PBE gives Sn2GeSi (Cm, no. 8) (uniaxially strained by +0.8% along [100]) a maximum first-shell bond length around silicon of 2.665 Å and a mean ε_trans of -0.165 %.

PBEsol gives Ge15Si (Pm, no. 6) (under 2 GPa pressure) a maximum first-shell bond length around silicon of 2.410 Å and a (V − V0)/V0 of -2.659 %.

PBEsol predicts that GeSi5 (C2/m, no. 12) (uniaxially strained by +1% along [010]) has a maximum first-shell bond length around silicon of 2.409 Å and a mean ε_trans of -0.220 %.

PBEsol predicts that GeSiO4 (Cmmm, no. 65) (uniaxially strained by +0.8% along [100]) has a maximum first-shell bond length around silicon of 1.816 Å and a mean ε_trans of -0.097 %.

PBEsol predicts that ruthenium cobalt palladium silicide (RuCo2PdSi8) (Pmmm, no. 47) (under 12 GPa pressure) has a maximum first-shell bond length around silicon of 2.640 Å and a (V − V0)/V0 of -5.918 %.

r2SCAN gives NbTi3Si2Ge2 (Pmm2) a maximum first-shell bond length around silicon of 2.970 Å.

r2SCAN predicts that kyanite (Al2SiO5) (uniaxially strained by -1.5% along [001]) has a maximum first-shell bond length around silicon of 1.647 Å and a mean ε_trans of 0.371 %.

r2SCAN gives Sn2Si3 (Cm) (+2% biaxial strain in the (001) plane) a maximum first-shell bond length around silicon of 2.642 Å and a lattice strain Δd/d0 of the (001) planes of -1.285 %.

r2SCAN gives Pb2GeSi5 (Cm, no. 8) (uniaxially strained by -3% along [010]) a maximum first-shell bond length around silicon of 2.611 Å and a mean ε_trans of 0.709 %.

r2SCAN gives W2Si3Ge (Amm2) (+2.4% biaxial strain in the (001) plane) a maximum first-shell bond length around silicon of 2.717 Å and a lattice strain Δd/d0 of the (001) planes of -0.771 %.

PBE predicts that hafnium nickel silicide (HfNiSi2) (Pmma, no. 51) (under 6 GPa pressure) has a maximum first-shell bond length around silicon of 2.732 Å and a (V − V0)/V0 of -4.067 %.

PBEsol predicts that SiMo4Ge7 (Pm) (-0.5% biaxial strain in the (001) plane) has a maximum first-shell bond length around silicon of 2.646 Å and a lattice strain Δd/d0 of the (001) planes of 0.263 %.